{"formula": "ordered In0.5Al0.5As", "sg": "R3m, #160", "xc": "r2SCAN+rVV10", "per-axis rms displacement of In atoms from equilibrium at 298 K [Å]": 0.107, "per-axis rms displacement of Al atoms from equilibrium at 298 K [Å]": 0.097, "per-axis rms displacement of As atoms from equilibrium at 298 K [Å]": 0.095}
{"formula": "CuSnSbS4", "sg": "Imma", "xc": "DFT-r2SCAN", "per-axis rms displacement of Cu atoms from equilibrium at 298 K [Å]": 0.128, "per-axis rms displacement of Sn atoms from equilibrium at 298 K [Å]": 0.106, "per-axis rms displacement of Sb atoms from equilibrium at 298 K [Å]": 0.118, "per-axis rms displacement of S atoms from equilibrium at 298 K [Å]": 0.104}
{"formula": "AcSI", "sg": "R-3m", "xc": "r2SCAN+rVV10", "per-axis rms displacement of Ac atoms from equilibrium at 298 K [Å]": 0.106, "per-axis rms displacement of S atoms from equilibrium at 298 K [Å]": 0.109, "per-axis rms displacement of I atoms from equilibrium at 298 K [Å]": 0.131}
{"formula": "Nb3Si", "sg": "I-4", "xc": "DFT-r2SCAN", "per-axis rms displacement of Nb atoms from equilibrium at 298 K [Å]": 0.069, "per-axis rms displacement of Si atoms from equilibrium at 298 K [Å]": 0.073}
{"formula": "Ba3BO3As", "sg": "P6_3/mmc, #194", "xc": "DFT-r2SCAN", "per-axis rms displacement of Ba atoms from equilibrium at 298 K [Å]": 0.105, "per-axis rms displacement of B atoms from equilibrium at 298 K [Å]": 0.088, "per-axis rms displacement of As atoms from equilibrium at 298 K [Å]": 0.108, "per-axis rms displacement of O atoms from equilibrium at 298 K [Å]": 0.106}
{"formula": "MgCeLi2Se4", "sg": "P2/m, #10", "xc": "DFT-r2SCAN", "per-axis rms displacement of Li atoms from equilibrium at 298 K [Å]": 0.200, "per-axis rms displacement of Ce atoms from equilibrium at 298 K [Å]": 0.095, "per-axis rms displacement of Mg atoms from equilibrium at 298 K [Å]": 0.123, "per-axis rms displacement of Se atoms from equilibrium at 298 K [Å]": 0.105}
{"formula": "Cs3MnCl5", "sg": "I4/mcm", "xc": "r2SCAN+U+rVV10", "per-axis rms displacement of Cs atoms from equilibrium at 298 K [Å]": 0.165, "per-axis rms displacement of Mn atoms from equilibrium at 298 K [Å]": 0.151, "per-axis rms displacement of Cl atoms from equilibrium at 298 K [Å]": 0.183}
{"formula": "Rh6Ti2B", "sg": "Fm-3m, #225", "xc": "DFT-r2SCAN", "per-axis rms displacement of Ti atoms from equilibrium at 298 K [Å]": 0.072, "per-axis rms displacement of Rh atoms from equilibrium at 298 K [Å]": 0.061, "per-axis rms displacement of B atoms from equilibrium at 298 K [Å]": 0.068}
{"formula": "V2CoS6", "sg": "C2/m, #12", "xc": "r2SCAN+rVV10", "per-axis rms displacement of Co atoms from equilibrium at 298 K [Å]": 0.100, "per-axis rms displacement of V atoms from equilibrium at 298 K [Å]": 0.080, "per-axis rms displacement of S atoms from equilibrium at 298 K [Å]": 0.090}
{"formula": "CaFe2O4-type Gd2BaO4", "xc": "DFT-r2SCAN", "per-axis rms displacement of Ba atoms from equilibrium at 298 K [Å]": 0.083, "per-axis rms displacement of Gd atoms from equilibrium at 298 K [Å]": 0.068, "per-axis rms displacement of O atoms from equilibrium at 298 K [Å]": 0.086}
{"formula": "rock-salt SrTe", "sg": "Fm-3m", "xc": "r2SCAN+rVV10", "per-axis rms displacement of Sr atoms from equilibrium at 298 K [Å]": 0.110, "per-axis rms displacement of Te atoms from equilibrium at 298 K [Å]": 0.105}
{"formula": "AlLiSe2", "sg": "Pna2_1, #33", "xc": "DFT-r2SCAN", "per-axis rms displacement of Li atoms from equilibrium at 298 K [Å]": 0.152, "per-axis rms displacement of Al atoms from equilibrium at 298 K [Å]": 0.105, "per-axis rms displacement of Se atoms from equilibrium at 298 K [Å]": 0.112}
{"formula": "MnP-type PtGe", "sg": "Pnma, #62", "xc": "DFT-r2SCAN", "per-axis rms displacement of Pt atoms from equilibrium at 298 K [Å]": 0.079, "per-axis rms displacement of Ge atoms from equilibrium at 298 K [Å]": 0.076}
{"formula": "Ga12PtY4", "sg": "Im-3m, #229", "xc": "DFT-r2SCAN", "per-axis rms displacement of Y atoms from equilibrium at 298 K [Å]": 0.083, "per-axis rms displacement of Pt atoms from equilibrium at 298 K [Å]": 0.085, "per-axis rms displacement of Ga atoms from equilibrium at 298 K [Å]": 0.089}
{"formula": "Ca2H3Br", "sg": "P-3m1, #164", "xc": "DFT-r2SCAN", "per-axis rms displacement of Ca atoms from equilibrium at 298 K [Å]": 0.103, "per-axis rms displacement of H atoms from equilibrium at 298 K [Å]": 0.172, "per-axis rms displacement of Br atoms from equilibrium at 298 K [Å]": 0.109}
{"formula": "Cu5Na8O10", "sg": "Cm, #8", "xc": "DFT-r2SCAN", "per-axis rms displacement of Na atoms from equilibrium at 298 K [Å]": 0.133, "per-axis rms displacement of Cu atoms from equilibrium at 298 K [Å]": 0.091, "per-axis rms displacement of O atoms from equilibrium at 298 K [Å]": 0.109}
{"formula": "ordered HfSe1.5S0.5", "sg": "P-3m1, #164", "xc": "r2SCAN+rVV10", "per-axis rms displacement of Hf atoms from equilibrium at 298 K [Å]": 0.095, "per-axis rms displacement of Se atoms from equilibrium at 298 K [Å]": 0.091, "per-axis rms displacement of S atoms from equilibrium at 298 K [Å]": 0.092}
{"formula": "NaYS2", "sg": "R-3m", "xc": "DFT-r2SCAN", "per-axis rms displacement of Na atoms from equilibrium at 298 K [Å]": 0.131, "per-axis rms displacement of Y atoms from equilibrium at 298 K [Å]": 0.085, "per-axis rms displacement of S atoms from equilibrium at 298 K [Å]": 0.089}
{"formula": "Sr2FeF7", "sg": "P21/c", "xc": "r2SCAN+U", "per-axis rms displacement of Sr atoms from equilibrium at 298 K [Å]": 0.087, "per-axis rms displacement of Fe atoms from equilibrium at 298 K [Å]": 0.077, "per-axis rms displacement of F atoms from equilibrium at 298 K [Å]": 0.110}
{"formula": "Ca3N2", "sg": "Ia-3, #206", "xc": "DFT-r2SCAN", "per-axis rms displacement of Ca atoms from equilibrium at 298 K [Å]": 0.084, "per-axis rms displacement of N atoms from equilibrium at 298 K [Å]": 0.089}
{"formula": "PdLi", "sg": "P-6m2, #187", "xc": "DFT-r2SCAN", "per-axis rms displacement of Li atoms from equilibrium at 298 K [Å]": 0.125, "per-axis rms displacement of Pd atoms from equilibrium at 298 K [Å]": 0.087}
{"formula": "ZrTiS6", "sg": "Pm", "xc": "r2SCAN+rVV10", "per-axis rms displacement of Zr atoms from equilibrium at 298 K [Å]": 0.079, "per-axis rms displacement of Ti atoms from equilibrium at 298 K [Å]": 0.085, "per-axis rms displacement of S atoms from equilibrium at 298 K [Å]": 0.100}
{"formula": "AlIrFeTi", "sg": "F-43m, #216", "xc": "DFT-r2SCAN", "per-axis rms displacement of Ti atoms from equilibrium at 298 K [Å]": 0.054, "per-axis rms displacement of Fe atoms from equilibrium at 298 K [Å]": 0.056, "per-axis rms displacement of Ir atoms from equilibrium at 298 K [Å]": 0.049, "per-axis rms displacement of Al atoms from equilibrium at 298 K [Å]": 0.061}
{"formula": "weberite-type FeZnAg2F7", "xc": "r2SCAN+U", "per-axis rms displacement of Ag atoms from equilibrium at 298 K [Å]": 0.147, "per-axis rms displacement of Zn atoms from equilibrium at 298 K [Å]": 0.101, "per-axis rms displacement of Fe atoms from equilibrium at 298 K [Å]": 0.086, "per-axis rms displacement of F atoms from equilibrium at 298 K [Å]": 0.144}